Compound	Space group	Case	Functional	Remark	Result
double perovskite Cl₆Cs₂LiLu	-	-	r²SCAN+rVV10	-	STH binding energy 0.75 eV; separation between the STH level and the top of the valence band 2.56 eV
CRu₂SnY₂	Immm, no. 71	-	r2SCAN meta-GGA	-	net spin moment 0.00 μB per atom
P in Si(001) at +3.5% strain under Sb at Δμ = −0.44 eV	-	-	r2SCAN meta-GGA	-	surface energy σ 0.718 J m-2; surface-clearing potential -1.15 eV; separation from the nearest phase boundary 0.64 eV; segregation energy E_seg -0.608 eV
Ca₄N₁₂P₆Te	I-43m, no. 217	-	the Bethe-Salpeter equation (on r²SCAN's bands)	-	Bethe-Salpeter binding energy E_b of the first singlet exciton 0.990 eV; singlet–triplet exchange splitting of the lowest exciton 333.0 meV
H₅K₂MgNa	P4/nmm, no. 129	-	r2SCAN meta-GGA	-	theoretical density 1.47 g/cm^3; decomposition energy ΔE_d (compound minus competing phases) 50 meV atom⁻¹; cohesive energy E_c 2.08 eV/atom
Mg2PtSi	P63/mmc	-	r2SCAN meta-GGA	-	enthalpy of formation -0.66 eV/atom
IrLi₂Rh	P-3m1, no. 164	-	r2SCAN meta-GGA	the magnetic order is undecided	net spin moment 0.07 μB per atom
NdPt3B	P4mm	-	r2SCAN meta-GGA	-	theoretical density 14.99 g/cm^3; decomposition energy ΔE_d (compound minus competing phases) -41 meV atom⁻¹; density of states at the Fermi level 0.12 per eV per atom
Na₄O₅S	I-4, no. 82	-	r2SCAN meta-GGA	-	theoretical density 2.33 g/cm^3; decomposition energy ΔE_d (compound minus competing phases) 104 meV atom⁻¹; cohesive energy E_c 3.84 eV/atom
O₆PbSiTe	P312, no. 149	-	r²SCAN+rVV10	-	theoretical density 6.54 g/cm^3; decomposition energy ΔE_d (compound minus competing phases) 38 meV atom⁻¹; cohesive energy E_c 4.88 eV/atom
niobium-doped WS₂ with a dopant concentration of 10^20.4 cm⁻³, grown at 950 °C and anion share 0.85	-	-	HSE06 with charged-cell correction	-	acceptor binding energy 0.177 eV
CaSi	Pnma	-	r2SCAN meta-GGA	-	net spin moment 0.00 μB per atom
B2 ZrPd	Pm-3m	(211) surface	r²SCAN+rVV10	-	surface energy 1.78 J m-2
CsLuO₂(001) surface	P2₁/m, no. 11	-	HSE06, with the vacuum from r²SCAN	-	ionisation potential at the HSE06 level 2.24 eV; EA (HSE06) -0.45 eV
Cu Σ5(310) GB + B + V	-	-	VASP (PBEsol)	-	work of separation (WoS) 3.57 J m-2; grain boundary segregation energy -1.27 eV per solute; embrittling potency ΔE_emb -0.431 eV per solute
ScCu4In	F-43m	-	r2SCAN meta-GGA	-	net spin moment 0.00 μB per atom